* w-boron nitride(11-20) surface (space group P6$_{3}$mc), 12.7 Å thick: PET-OMAD-S (machine-learned potential) surface energy per unit area 2.5 J/m2
* CdSe (space group Fm-3m), (110) surface, 8.0 Å film: DFT (LDA) surface energy per unit area 0.6 J/m2
* monoclinic ZrO2 (space group P21/c), (001) surface, 8.0 Å film: DFT-r2SCAN (remark: doubtful: the cells may differ in a second way, such as a distortion that only some of them made, so their differences needn't come from the stated change) surface energy per unit area 1.5 J/m2; vs experiment: ZrO2 (monoclinic, P21/c): mean surface energy 3.4 J/m² (surface enthalpy, anhydrous surface, averaged over facets, calorimetry on nanoparticles)
* CdZn$_{4}$SSe$_{4}$(100) surface (space group Imm2), 4.0 Å thick: RPBE (remark: doubtful: it includes the strain energy of another functional's geometry) surface energy per unit area 0.2 J/m2
* ordered Na$_{2}$S$_{0.5}$Se$_{0.5}$(101) surface (space group P4/mmm), 7.7 Å thick: DFT-PBEsol surface energy per unit area 0.3 J/m2
* BaMnAu2 (space group P4/mmm), (110) surface, 9.7 Å film: MACE-MPA-0 (machine-learned potential) surface energy per unit area 0.2 J/m2
* TiAl2 (space group Cmcm), (001) surface, 9.4 Å film: DFT-PBE (remark: doubtful: it includes the strain energy of another functional's geometry) surface energy per unit area 1.7 J/m2
* wurtzite gallium nitride(10-10) surface, 13.8 Å thick: DFT-PBEsol surface energy per unit area 1.8 J/m2
* HgZnSeTe(11-20) surface (space group P3m1), 6.4 Å thick: r²SCAN+D4 (remark: doubtful: it includes the strain energy of another functional's geometry) surface energy per unit area 0.2 J/m2
* ordered Hf$_{0.5}$Zr$_{0.5}$C(110) surface (space group P4/mmm), 9.2 Å thick: DFT (LDA) surface energy per unit area 2.1 J/m2
* L11 NiCu(10-10) surface (space group R-3m), 5.0 Å thick: RPBE (remark: doubtful: it includes the strain energy of another functional's geometry) surface energy per unit area 1.6 J/m2
* CuInTe2 (space group P3m1), (11-20) surface, 8.8 Å film: DFT-PBE surface energy per unit area 0.2 J/m2
* diiron silicide(10-10) surface (space group P-3m1), 10.1 Å thick: DFT-PBEsol surface energy per unit area 2.6 J/m2
* hafnium zirconium titanium nitride HfZrTiN$_{3}$ (space group Imm2), (010) facet, 8.9 Å thick: PET-MAD-S 1.6 (machine-learned potential) surface energy per unit area 1.4 J/m2
* NiSbSe (space group P213), (001) surface, 9.0 Å film: DFT-PBEsol surface energy per unit area 0.6 J/m2
* Zn2AsBr(11-20) surface (space group R3m, no. 160), slab thickness = 6.1 Å: DFT (LDA) surface energy per unit area 0.4 J/m2